Computed values

Q: What does SevenNet-l3i5 (machine-learned potential) give for C12H12F12 in P-1, #2 (remark: doubtful: it includes the strain energy of another functional's geometry)?
A: The enthalpy of formation is -0.9 eV per atom.

Q: What does r²SCAN give for Pb1 S4 Sr3 in P4/mmm, #123?
A: The enthalpy of formation is -2.0 eV per atom.

Task: estimate the GGA-PBEsol result for Au2 C1 Zr2 in R-3m, #166.
Answer: enthalpy of formation -0.6 eV per atom

Task: estimate the r²SCAN result for Ag2 Ba1 Se4 Sn1 in P2, #3.
Answer: enthalpy of formation -0.8 eV per atom

Task: estimate the HSE06 result for Ta5WRu6 in Immm.
Answer: enthalpy of formation -0.5 eV per atom

Task: estimate the PET-MAD-S 1.6 (machine-learned potential) result for Al3 B1 N2 P2 in P3m1, #156.
Answer: enthalpy of formation -0.4 eV per atom

Q: What does GGA-PBEsol give for Bi1 Ga1 In4 P4 in R3m, #160?
A: The enthalpy of formation is -0.1 eV per atom.

Task: estimate the WC result for As2 Cd2 Ge1 P2 Sn1 in C2, #5 (remark: doubtful: it includes the strain energy of another functional's geometry).
Answer: enthalpy of formation -0.1 eV per atom

Q: What does GGA-PBEsol give for Hf1 N2 V1 in Pmmn, #59 (remark: not the ground state; doubtful)?
A: The enthalpy of formation is -1.5 eV per atom.

Q: What does HSE06 give for Cs1 Nb1 O3 in R3m, #160?
A: The enthalpy of formation is -2.4 eV per atom.

Task: estimate the HSE06 result for Pt1 V8 in I4/mmm, #139.
Answer: enthalpy of formation -0.3 eV per atom

Q: What does r²SCAN give for Co3 Ni1 Pt1 Ru5 in P4mm, #99 (remark: doubtful: it includes the strain energy of another functional's geometry)?
A: The enthalpy of formation is 0.2 eV per atom.

Task: estimate the GGA-PBEsol result for Si5 Te6 in C2/m, #12.
Answer: enthalpy of formation 0.1 eV per atom

Task: estimate the r2SCAN+rVV10 result for Fe2 Ge2 La3 in Immm, #71.
Answer: enthalpy of formation -0.3 eV per atom

Q: What does r²SCAN give for Ag4 Np1 O5 in I4/m, #87?
A: The enthalpy of formation is -1.2 eV per atom.

Q: What does r²SCAN give for Mg1 Nb5 O12 in C2, #5?
A: The enthalpy of formation is -2.7 eV per atom.